Simulation summary

We ran HSEsol on the (001) surface of KCl3 (space group P-1) (22.8 Å film) and found that its computed E$_{gap}$ is 3.67 eV.
When Ba$_2$Sr$_2$PbTe$_5$ (space group Amm2, no. 38) is calculated with DFT-PBEsol, the computed E$_{gap}$ is 1.25 eV.
When Zr$_2$TiPd$_5$ (space group I4/mmm, no. 139) is calculated with HISS, the computed E$_{gap}$ is 0.00 eV.
We ran DFT-HSE06 on CsPbAs (space group R3m, no. 160) and found that its computed E$_{gap}$ is 0.73 eV.
When a slab cut parallel to the (111) plane of Y$_6$Al$_2$C (about 11 Å thick (on the ordered crystal's own axes), with Ga for the outermost Al) is calculated with DFT-r2SCAN, the computed E$_{gap}$ is 0.00 eV.
When CaLa2HfO6 (space group P21/c) is calculated with HISS+SOC, the computed E$_{gap}$ is 7.29 eV.
When InGa$_3$AlP$_5$ (space group Cm, no. 8) is calculated with DFT (LDA), the computed E$_{gap}$ is 1.27 eV.
When a (001)-oriented surface of TaPd$_2$ (space group I4/mmm, no. 139) (12.5 Å film) is calculated with DFT-HSE06, the computed E$_{gap}$ is 0.00 eV.